Calculated properties

VAlO4 in F-43m by DFT (PBEsol) -> formation energy per atom -2.66 eV per atom
AgZn2MgCu14Ca6 in R3m by r2SCAN+rVV10 (remark: doubtful: it includes the strain energy of another functional's geometry) -> formation energy per atom -0.10 eV per atom
AlZn2PdY4 in R-3m by SOGGA (remark: doubtful: it includes the strain energy of another functional's geometry) -> formation energy per atom -0.48 eV per atom
Ti2NbHfO8 in Cmmm by AM05 (remark: doubtful: it includes the strain energy of another functional's geometry) -> formation energy per atom -3.07 eV per atom
Zr2I2BrCl in P1 by rVV10 -> formation energy per atom -1.42 eV per atom
Y2ZnIn in Fm-3m by TM (remark: doubtful: it includes the strain energy of another functional's geometry) -> formation energy per atom -0.45 eV per atom
Zn5Rh2La in Immm by PET-MAD-S 1.6 (machine-learned potential) -> formation energy per atom -0.45 eV per atom
Hf2Ti3CN4 in I4mm by DFT (PBEsol) -> formation energy per atom -1.75 eV per atom
Pt4Y2Sr3 in C2/m by DFT (PBEsol) -> formation energy per atom -0.75 eV per atom
Al4PtRh3 in P4/mmm by DFT (PBEsol) -> formation energy per atom -1.04 eV per atom
SrN6 in Fddd by TPSS (remark: doubtful: it includes the strain energy of another functional's geometry) -> formation energy per atom -0.11 eV per atom [lab value: formation enthalpy = 8.8 kJ/mol (298 K)]
Ag2BaF12 in P-4m2 by rev-vdW-DF2 -> formation energy per atom -1.44 eV per atom
Ir3Co5Ru4 in C2 by HSE06 hybrid DFT (remark: doubtful: it includes the strain energy of another functional's geometry) -> formation energy per atom 0.46 eV per atom
hexagonal LiIO3 by vdW-DF-C09 (remark: doubtful: it includes the strain energy of another functional's geometry) -> formation energy per atom -1.01 eV per atom [lab value: formation enthalpy = -120.31 kcal/mol, or -1.0434 eV/atom (298 K)]
InScLuF7 in Immm by SevenNet-0 (machine-learned potential) -> formation energy per atom -3.56 eV per atom
Al2Ag2Se3Te in C2 by SCAN (remark: doubtful: it includes the strain energy of another functional's geometry) -> formation energy per atom -0.62 eV per atom